DFT results

According to r²SCAN (VASP), Ca solute atom at an Ag lattice site, coherent TB on (111), in cubic Ag (No. 225) has a relaxation volume (far from the fault) of 5.4 Å³.